At the rev-vdW-DF2 level, inward S diffusion at stepped Mo(321) (S at 1.8 atoms/nm², initial state the most stable surface site, final state the most stable site 2.15–4.3 Å beneath the surface) (remark: not checked against measurements; rough, as the saddle is mainly a motion of other atoms; the saddle leads to a state with a displaced host atom) shows a zero-point correction to the barrier of 0 eV and a rate prefactor (300 °C) of 2.9e+12 s⁻¹.